Calculated properties

Calculations on tetragonal Ti4ZnBi2 (I4/mcm, tetragonal) with r²SCAN yield an electrons per atom (filled shells, Bi 6p) of 3.8 and a band centre from the Fermi level (filled shells, Bi 6p) of -3.16 eV.
With r²SCAN, we obtain for tetragonal KAuIn3 (I4mm, tetragonal) an electrons per atom (filled shells, In 5p) of 2.1 and a band centre from the Fermi level (filled shells, In 5p) of -2.75 eV.
With r²SCAN, we obtain for trigonal Ti10Ge7 (P-31m, trigonal) an electrons per atom (filled shells, Ti 3d) of 3.0, a band centre from the Fermi level (filled shells, Ti 3d) of -1.58 eV, an electrons per atom (filled shells, Ge 4s) of 1.4, a band centre from the Fermi level (filled shells, Ge 4s) of -9.02 eV, an electrons per atom (filled shells, Ge 4p) of 3.2 and a band centre from the Fermi level (filled shells, Ge 4p) of -3.01 eV.
With r²SCAN, we obtain for tetragonal Ti5Ga2Sn (I4/mcm, tetragonal) an electrons per atom (filled shells, Ti 3d) of 2.9, a band centre from the Fermi level (filled shells, Ti 3d) of -1.39 eV, an electrons per atom (filled shells, Ga 4s) of 1.2, a band centre from the Fermi level (filled shells, Ga 4s) of -6.70 eV, an electrons per atom (filled shells, Ga 4p) of 2.6 and a band centre from the Fermi level (filled shells, Ga 4p) of -2.46 eV.
With r²SCAN+rVV10, we obtain for hexagonal BaPdSb (P-6m2, hexagonal) an electrons per atom (filled shells, Sb 5p) of 4.2 and a band centre from the Fermi level (filled shells, Sb 5p) of -2.05 eV.
Calculations on monoclinic TlMgRu2O8 (C2/m, monoclinic) with r²SCAN yield an electrons per atom (filled shells, O 2p) of 4.7 and a band centre from the Fermi level (filled shells, O 2p) of -4.28 eV.
Calculations on tetragonal BaPtGa6 (P4/mmm, tetragonal) with r²SCAN yield an electrons per atom (filled shells, Ga 4p) of 2.2 and a band centre from the Fermi level (filled shells, Ga 4p) of -3.44 eV.
Calculations on hexagonal Dy3(SeO3)4F (P63mc, hexagonal) with r²SCAN yield an electrons per atom (filled shells, Dy 5d) of 1.1, a band centre from the valence band top (filled shells, Dy 5d) of -3.43 eV, an electrons per atom (filled shells, Se 4p) of 2.1, a band centre from the valence band top (filled shells, Se 4p) of -4.64 eV, an electrons per atom (filled shells, O 2p) of 4.9 and a band centre from the valence band top (filled shells, O 2p) of -2.45 eV.
With r²SCAN, we obtain for trigonal LaAg8Sn3 (P3m1, trigonal) an electrons per atom (filled shells, Sn 5s) of 1.7, a band centre from the Fermi level (filled shells, Sn 5s) of -6.86 eV, an electrons per atom (filled shells, Sn 5p) of 2.8 and a band centre from the Fermi level (filled shells, Sn 5p) of -2.95 eV.
With r²SCAN, we obtain for orthorhombic ZrO2 (Pnma, orthorhombic) an electrons per atom (filled shells, Zr 4d) of 1.7, a band centre from the valence band top (filled shells, Zr 4d) of -3.11 eV, an electrons per atom (filled shells, O 2p) of 4.9 and a band centre from the valence band top (filled shells, O 2p) of -2.09 eV.
With r²SCAN, we obtain for orthorhombic Ba2SnS3F2 (Pnma, orthorhombic) an electrons per atom (filled shells, Ba 5p) of 6.0, a band centre from the valence band top (filled shells, Ba 5p) of -10.99 eV, an electrons per atom (filled shells, Sn 5s) of 1.2, a band centre from the valence band top (filled shells, Sn 5s) of -7.75 eV, an electrons per atom (filled shells, Sn 5p) of 1.8 and a band centre from the valence band top (filled shells, Sn 5p) of -4.51 eV.
With r²SCAN, we obtain for tetragonal Pd5ZnP (P4/mmm, tetragonal) an electrons per atom (filled shells, Pd 4d) of 9.3, a band centre from the Fermi level (filled shells, Pd 4d) of -2.81 eV, an electrons per atom (filled shells, Zn 3d) of 10, a band centre from the Fermi level (filled shells, Zn 3d) of -6.77 eV, an electrons per atom (filled shells, P 3p) of 3.4 and a band centre from the Fermi level (filled shells, P 3p) of -5.18 eV.